Formula & Case & Method & Remark & Result \\
\hline
V_Se near the h-BN/1L-WSe$_2$ interface & 1.6 Å from interface 1 in monolayer WSe$_2$ & HISS & one site in one model; one charge is only metastable; includes a wider rearrangement of the stack; the same calculation in HSE06 missed its lab check & E$_t$ − E$_V$ (-1/-2, ML WSe$_2$) 2.11 eV \\
a W vacancy near the interface of amorphous Al2O3 on monolayer WSe2 & 3.2 Å into the monolayer WSe2 from interface 2, at a site bonded to 6 Se & HSE06+D3(BJ) & one site in one model; one charge is only metastable; includes a wider rearrangement of the stack; the carrier is trapped on other atoms nearby; not converged with the cell's size; a broken-symmetry spin state; this method missed its lab check & E$_t$ − E$_V$ (-3/-4, ML WSe$_2$) 1.95 eV; (-3/-4) transition level below the conduction band minimum of monolayer WSe$_2$ -0.20 eV; Fermi level above the amorphous Al$_2$O$_3$ VBM at which charge states -3 and -4 have equal formation energy 4.14 eV; E$_{CBM}$(a-Al$_2$O$_3$) − ε(-3/-4) 1.30 eV \\
vacancy on a W site near the interface of amorphous HfO$_2$ on monolayer WSe$_2$ & 3.2 Å inside the 1L-WSe$_2$ from interface 1, site with 6 bonds to Se & r²SCAN+rVV10 & one site in one model; a metastable level in HSE06; the carrier is trapped on other atoms nearby; not converged with the cell's size; the same calculation in HSE06 missed its lab check & E$_t$ − E$_V$ (-2/-3, ML WSe$_2$) 1.00 eV \\